DFT results

| crystal | case | theory | remark | minority-channel Re d-level centroid in the conduction band, E − E_VBM [eV] | lower edge of the minority-spin Re d resonance in the conduction band relative to the valence band maximum [eV] | E_top of the minority-spin Re d conduction-band level − E_VBM [eV] | electron filling of the minority-spin rhenium d level within the conduction band [%] | fraction on the rhenium atom of the minority-spin Re d level in the conduction band [%] |
|---|---|---|---|---|---|---|---|---|
| Re-doped InGaZnO4 (R3m, 11.1% of In sites substituted, 1.4×10²¹ cm⁻³) | crystal with Ga and Zn in separate layers, periodic array of neutral dopants, at the undoped r2SCAN lattice, no spin-orbit coupling | TASK on r2SCAN geometries | not checked against measurements | 4.22 | 4.11 | 4.44 | 0.0 | 76 |